a mean-field microkinetic model on r²SCAN+rVV10//rev-vdW-DF2 (worse than guessing on published processes) run on thermal ALD Ir on Ir(111), pulse sequence IrH(PF3)4 → CH3CH2I → H2, doses: 10 Pa for 2 s then 100 Pa for 10 s then 100 Pa for 10 s, with 5 s purges (remark: this model missed its lab check; unlimited, CVD-like growth from an endless supply of gas; not yet steady) finished: net Ir growth per cycle at 200 °C = 0.60 atoms/nm², net Ir growth per cycle at 300 °C = 0.41 atoms/nm²
a mean-field microkinetic model on r²SCAN+rVV10//rev-vdW-DF2 (worse than guessing on published processes) run on IrSi deposition on the Si-terminated (011) face of IrSi (indexed with b < a < c) by thermal ALD with successive exposures to Ir(CH2CHCH2)(CO)3 and SiH3Cl, doses: 10 Pa for 2 s then 100 Pa for 10 s, with 5 s purges (remark: this model missed its lab check; growth from the precursor alone may be false; the model has no sink for the precursor's carbon, so any that stays limits growth; some by-products' volatility is assumed; no growth of IrSi, with solid SiC favoured; that may be false, as this functional puts deposition too far uphill; not yet steady) finished: net Ir growth per cycle at 200 °C = 0.00 atoms/nm², net Si growth per cycle at 200 °C = 0.00 atoms/nm²